Simulation summary

monolayer MoS2 with 5.7 O per nm² added, recoil ejection of SO3 from the surface, kick along the outward normal to the group SO3 as a whole with ligands that it shared with its neighbours, which has 1 S-Mo, 1 S-O and 1 O-Mo bonds to the surface and whose S lies 1.18 Å below the highest atom, 1.40 nm² cell at 0 K / r2SCAN meta-GGA / pre-recoil average Bader net charge of the molybdenum atoms bonded to it 2.32 e / pre-recoil average Bader net charge of the oxygen atoms bonded to it -1.26 e
fluorine interstitial in the subsurface region of ScSi(010) (Sc-terminated), axes c < a < b, the most weakly bound atom of an adsorbed layer of 10.3 F atoms/nm² (6 per cell), with the others left on the surface, most stable site up to 2.15 Å deep / BEEF-vdW on rescaled rev-vdW-DF2 geometries (remark: the same calculation in rev-vdW-DF2 missed its lab check on pure metals; metastable, as a structure with another adatom moved lies lower) / energy relative to the adsorbed state F* 1.00 eV
(V_O + H) near the interface of amorphous SiO2 with overlying monoclinic HfO2(001), within monoclinic HfO2, 0.8 Å away from interface no. 2 / r2SCAN meta-GGA (remark: one site in one model; the defect moves or rebonds away from this site; not checked against measurements) / binding energy of H relative to a free H atom (positive if bound), charge state +1 before and after binding 3.76 eV / binding energy (positive if bound) relative to a free H atom (Fermi level at mid-gap of monoclinic HfO2) 2.33 eV
decomposition of adsorbed Al(C2H5)Cl2 to adsorbed AlCl2 and adsorbed C2H5 on Al/Ru-terminated RuAl(110) / optB88-vdW//rev-vdW-DF2 (remark: this method puts whole depositions too far uphill) / ΔE of reaction with adsorbates at infinite separation 0.20 eV
monoclinic (P21/c) Hf0.5Zr0.5O2 with Y on 3.12% of cation sites and F on 1.56% of anion sites, fully relaxed, single Zr16Hf15YO63F SQS / r²SCAN+rVV10 (remark: not checked against measurements) / one third of the trace of the optical dielectric tensor 4.69
ruthenium diffusion along the Σ9 (114)[1-10] symmetric tilt grain boundary in bcc Mo / r2SCAN meta-GGA (remark: this method missed its lab check) / Q along [1-10] (formation + migration) 2.20 eV / Q along [22-1] (formation + migration) 3.12 eV / activation energy in the easiest direction minus the bulk value -1.73 eV / ΔQ + E_seg for the direction of lowest activation energy, with ΔQ = Q_gb − Q_bulk -2.90 eV
V2AlC (space group P63/mmc), vacancy-mediated migration of Rh, on the Al sublattice, in a pair with one Al vacancy / r2SCAN meta-GGA (remark: not checked against measurements; activation energies built on it missed their lab check) / E_m in the (001) plane 1.01 eV / peak energy of the highest impurity–vacancy exchange step, measured from the most strongly bound impurity–vacancy pair 1.01 eV
bond cleavage in AlCl3* yielding AlCl2* and Cl* on the Al/Ir-terminated (110) facet of IrAl decorated with Ir adatoms at 15.6 nm⁻², supercell area of 1.02 nm² / RPBE//rev-vdW-DF2 / transition-state energy referenced to the vapor-phase reactant -0.78 eV
hydroxylated α-Al2O3(1-102) surface with 4.1 terminal and 4.1 bridging OH groups per nm², band of the bend of OH bonded to Al (4 modes per cell) at the reacting site before the step O-H* + HfCl4 → O-HfCl3* + HCl, 1.2 nm² surface cell / DFT (PBEsol) (remark: such values missed their lab check in r2SCAN+rVV10) / harmonic band position averaged over modes with intensities as weights 750 1/cm
rock-salt MgO, complex formed by F on the O site and the Mg vacancy (FO–VMg), charge +1, spin 1, about Cs symmetry, nucleus: O with 6 Mg at 2.08 to 2.14 Å, 5.11 Å from the atom with the most spin, mean of 2 alike / r²SCAN on HSE06 geometries (remark: HSE06, which gave the structure, may spread the hole too far) / ¹⁷O quadrupolar coupling constant C_Q -0.64 MHz / net spin within the atom's Voronoi cell 0.034 electrons
Co atom dissolved interstitially in amorphous Na2Si2O5, charge 0 e, most stable site in each amorphous cell, cell-averaged / r2SCAN meta-GGA (remark: not checked against measurements; a learned potential made the glass) / solution energy relative to bulk Co 2.75 eV / solution energy (atomic Co reference) -1.88 eV
substrate-free Hf0.5Zr0.5O2 film 6 cation layers thick, cut parallel to the (101) plane of the tetragonal P42/nmc crystal, indexed on a 3.6 × 3.6 × 5.2 Å cell, Hf and Zr in alternate planes, bare, doped with 1 Ce for Hf per 45 Å² cell, dopants in the second cation layer / r²SCAN on r²SCAN+rVV10 geometries (remark: not checked against measurements) / ΔE_sol per Ce, C1 CeO2 → m-HfO2 0.316 eV per Ce / Δ(E_vac,near − E_vac,far) on doping (faces near to and far from the dopants) -0.03 eV